Computed values

Q: What does r2SCAN give for intermetallic SrTiIr (P4/nmm)?
A: The lightness (L*) is 71, the redness (a*) is 7, the b* coordinate in CIELAB colour space is 0.00 and the C*_ab is 7.

Q: What does r2SCAN give for CaZnGa6 (P4/mmm)?
A: The lightness (L*) is 85, the redness (a*) is -1, the b* coordinate in CIELAB colour space is 2 and the C*_ab is 2.

Task: estimate the r2SCAN result for intermetallic Ir6Ga5Al (Immm).
Answer: lightness (L*) 73, redness (a*) 2, b* coordinate in CIELAB colour space 2 and C*_ab 3

Q: What does r²SCAN+rVV10 give for intermetallic Ca6RhPt (Amm2)?
A: The lightness (L*) is 79, the redness (a*) is 1, the b* coordinate in CIELAB colour space is 7 and the C*_ab is 7.

Task: estimate the r2SCAN result for YPdPt2Ge2 (yttrium palladium platinum germanide) (P-3m1).
Answer: lightness (L*) 79, redness (a*) 3, b* coordinate in CIELAB colour space 15 and C*_ab 15

Task: estimate the r2SCAN result for intermetallic La2Ir5Zn5 (Pmmm).
Answer: lightness (L*) 81, redness (a*) 2, b* coordinate in CIELAB colour space 8 and C*_ab 8

Q: What does r2SCAN give for Cu2Au2Ge (copper gold germanide) (C2/m)?
A: The lightness (L*) is 83, the redness (a*) is 0.00, the b* coordinate in CIELAB colour space is 5 and the C*_ab is 5.

Task: estimate the r2SCAN result for Y3Pd20P6 (yttrium palladium phosphide) (Fm-3m).
Answer: lightness (L*) 73, redness (a*) 3, b* coordinate in CIELAB colour space 6 and C*_ab 7

Q: What does r²SCAN+rVV10 give for Y4S3 (yttrium sulfide) (R-3m)?
A: The lightness (L*) is 86, the redness (a*) is -8, the b* coordinate in CIELAB colour space is 21 and the C*_ab is 23.

Task: estimate the r2SCAN result for La3Ni3Ge2 (lanthanum nickel germanide) (Cmcm).
Answer: lightness (L*) 76, redness (a*) 2, b* coordinate in CIELAB colour space 4 and C*_ab 4

Q: What does r2SCAN give for intermetallic AgAuGa (P-6m2)?
A: The lightness (L*) is 88, the redness (a*) is 0.00, the b* coordinate in CIELAB colour space is 1 and the C*_ab is 1.

Task: estimate the r2SCAN result for SrMg9Ga2 (I41/amd).
Answer: lightness (L*) 90, redness (a*) 0.00, b* coordinate in CIELAB colour space -2 and C*_ab 2

Task: estimate the r2SCAN result for intermetallic La4Rh7Bi6 (Im-3m).
Answer: lightness (L*) 73, redness (a*) 3, b* coordinate in CIELAB colour space 0.00 and C*_ab 3

Q: What does r²SCAN+rVV10 give for intermetallic YAuBi2 (I4/mmm)?
A: The lightness (L*) is 85, the redness (a*) is -2, the b* coordinate in CIELAB colour space is 1 and the C*_ab is 3.

Q: What does r2SCAN give for D022 VPd3 (I4/mmm)?
A: The lightness (L*) is 82, the redness (a*) is 1, the b* coordinate in CIELAB colour space is -3 and the C*_ab is 3.

Task: estimate the r2SCAN result for Sc6As3P2Te (C2/m).
Answer: lightness (L*) 69, redness (a*) 0.00, b* coordinate in CIELAB colour space 0.00 and C*_ab 0.00

Q: What does r2SCAN give for intermetallic Sr3Pd8Pt (R-3m)?
A: The lightness (L*) is 80, the redness (a*) is -1, the b* coordinate in CIELAB colour space is 4 and the C*_ab is 4.

Task: estimate the r2SCAN result for intermetallic PdPtBi (C2/m).
Answer: lightness (L*) 83, redness (a*) 0.00, b* coordinate in CIELAB colour space 7 and C*_ab 7

Q: What does r2SCAN give for BiSc6Se5 (bismuth scandium selenide) (C2/m)?
A: The lightness (L*) is 56, the redness (a*) is 1, the b* coordinate in CIELAB colour space is -10 and the C*_ab is 10.

Task: estimate the r2SCAN result for intermetallic Y3Ni2AuIn3 (P-62m).
Answer: lightness (L*) 79, redness (a*) 1, b* coordinate in CIELAB colour space 2 and C*_ab 2

Q: What does r2SCAN give for intermetallic ZrNi2Zn (Fm-3m)?
A: The lightness (L*) is 76, the redness (a*) is -2, the b* coordinate in CIELAB colour space is 7 and the C*_ab is 8.

Q: What does r2SCAN give for intermetallic Mg3RuZn8 (P3m1)?
A: The lightness (L*) is 83, the redness (a*) is 3, the b* coordinate in CIELAB colour space is -3 and the C*_ab is 4.

Q: What does r2SCAN give for intermetallic DyMgPd (P-62m)?
A: The lightness (L*) is 82, the redness (a*) is -4, the b* coordinate in CIELAB colour space is 12 and the C*_ab is 13.

Task: estimate the r2SCAN result for intermetallic EuGaSn (P63/mmc).
Answer: lightness (L*) 78, redness (a*) 0.00, b* coordinate in CIELAB colour space 1 and C*_ab 1

Task: estimate the r2SCAN result for LaNiGa (Pnma).
Answer: lightness (L*) 78, redness (a*) -1, b* coordinate in CIELAB colour space 0.00 and C*_ab 1

Q: What does r2SCAN give for Y2ReB6 (yttrium rhenium boride) (Pbam)?
A: The lightness (L*) is 70, the redness (a*) is -1, the b* coordinate in CIELAB colour space is -1 and the C*_ab is 2.

Q: What does r²SCAN+rVV10 give for ordered YTe0.2Se0.8 (C2/m)?
A: The lightness (L*) is 75, the redness (a*) is 4, the b* coordinate in CIELAB colour space is 44 and the C*_ab is 44.

Task: estimate the r2SCAN result for Sc2Se (scandium selenide) (P-3m1).
Answer: lightness (L*) 69, redness (a*) -2, b* coordinate in CIELAB colour space 5 and C*_ab 5

Q: What does r2SCAN give for CaPt2Zn5 (Immm)?
A: The lightness (L*) is 88, the redness (a*) is -4, the b* coordinate in CIELAB colour space is 5 and the C*_ab is 6.

Task: estimate the r2SCAN result for intermetallic Sc3Au2In (P-3m1).
Answer: lightness (L*) 74, redness (a*) 1, b* coordinate in CIELAB colour space 3 and C*_ab 3

Task: estimate the r2SCAN result for intermetallic IrPt2 (I4/mmm).
Answer: lightness (L*) 90, redness (a*) 0.00, b* coordinate in CIELAB colour space 2 and C*_ab 2

Task: estimate the r2SCAN result for Mg5Pd2ZnIn2 (P4/mbm).
Answer: lightness (L*) 92, redness (a*) 0.00, b* coordinate in CIELAB colour space 2 and C*_ab 2